| compound | symmetry | method | volume [Å3/atom] |
|---|---|---|---|
| monoclinic Cl₄MnZn | C2/m | rVV10 | 22 |